We ran PBE on a nanosheet of MoS2 (under an in-plane biaxial strain of -0.8%) and found that its ΔE vs. the undeformed cell is 2.011 meV/atom and its mean in-plane 2D stress (positive = tensile) is -1.402 N/m.

When monoclinic AlY2BN4 in Cm is calculated with PBE, the electron effective mass is 0.36 m0.